Calculated properties

Compound & Space group & Theory & Energy given off on taking up solid S by the RPA [eV per S atom] \\
\hline
HfFe$_4$Al$_8$ & I4/mmm, no. 139 & the RPA on a reaction (on r²SCAN's orbitals) & 2.31 \\